SevenNet-0 (machine-learned potential) gives FeCo2Ni intermetallic [I-4m2] a bulk modulus K of 152 GPa. LDA gives PtZn2Ge (platinum zinc germanide) [P63/mmc] (ε_biax = +1.5% in the (0001) plane) a density of states within about 0.2 eV of the Fermi energy of 0.173 states/eV per atom. GFN1-xTB (tight binding) predicts that wurtzite InN [P63mc] (ε_biax = +0.75% in the (0001) plane) has a lowest zone-centre optic mode frequency (negative when imaginary) of 67.60 cm-1. PBEsol+DMFT predicts that CoGaAl2 [Cmcm] has a theoretical VBM–CBM gap of 0.00 eV. r2SCAN gives Pb2ZnGe2O7 [P-421m] an energy at which optical absorption first reaches 10 per micrometre of 4.175 eV, a reflectance at 589 nm of 12.55 %, a refractive index at 589 nm of 2.097, an imaginary part of the refractive index at 589 nm of 0.000, a refractive index at 193 nm of 1.859 and an imaginary part of the refractive index at 193 nm of 1.184. PET-OMat-S (machine-learned potential) gives Cr6FeNi5 intermetallic [Immm] a mean atomic volume of 11.9 A^3/atom. r2SCAN gives Sc2InS [R-3m] (+3% uniaxial strain along [1-100], other dimensions held) a theoretical VBM–CBM gap of 0.00 eV. LDA gives Fe10Ga5Si (iron gallium silicide) [Immm] a total magnetic moment per atom of 0.99 Bohr magnetons per atom.